Computed values

When a neutral missing Rb atom in Li2 Rb2 Te4 Zr1 in No. 5 (36-atom cell) is calculated with HSE06, the calculated width of the largest electronic gap close to EF is 2.322 eV and the calculated HOMO-LUMO energy gap ΔEHL is 0.000 eV.
We ran r²SCAN on Se replacing Cl (12-fold site) in Ba2 Cl6 Sr1 in No. 189 (1 in 36) and found that its substitution energy E_sub is 3.51 eV.
We ran RPA@r²SCAN on Ir1 Pt1 Ru4 W2 in No. 38 and found that its mixing enthalpy with respect to Cmcm WRu2Ir and Cmcm WRu2Pt is -9.606 meV atom⁻¹.
We ran r²SCAN on Br5 Cs2 Hf1 I1 in No. 107 and found that its cell volume per atom is 38.4 A^3/atom.
When the ordered Mg0.5Hg0.5Te(100) surface in No. 31 (11.5 Å film) is calculated with HSE06, the calculated band-gap energy is 2.01 eV.
When Cd1 Mg2 Se5 Zn2 in No. 44 is calculated with MACE-MPA-0 (machine-learned potential), the cell volume per atom is 26.3 A^3/atom.
We ran PBEsol on a neutral Fe-on-Co antisite (next to 4 Fe, 5 Ni and 3 Pt) in Fe3Co2Pt3Ni4 in Pm (24-atom cell) and found that its density of states N(E) averaged over approximately EF ± 0.4 eV is 0.861 states/eV per atom, its spin polarization P close to the Fermi level is -43.65 %, its net μ_spin per cell is 31.92 Bohr magnetons and its maximum atom-resolved spin moment is 2.915 Bohr magnetons.
When RhAsS in P213 is calculated with HLE17, the median optical transition energy is 2.883 eV.
We ran HISS on a 2D sheet of Hg1 Se2 Sn1 in No. 160 (1 layer) (remark: doubtful) and found that its E_vac − E_CBM is 4.30 eV.
We ran r²SCAN+SOC on a neutral Pt-on-Ta antisite (8-fold site) in Ta8Pt in I4/mmm (27-atom cell, Ta-rich) (remark: doubtful: it includes the strain energy of another functional's geometry) and found that its formation enthalpy is 1.30 eV.
We ran PBEsol on a neutral missing Mg atom (next to 1 La, 6 Mg and 3 Rh) in La1 Mg9 Rh3 in No. 2 (26-atom cell) and found that its density of states N(E) averaged over approximately EF ± 0.4 eV is 0.532 states/eV per atom.
We ran rVV10 on a 2D sheet of ordered In0.25Ga0.75Se in No. 10 (2 layers) and found that its ionization energy is 5.60 eV.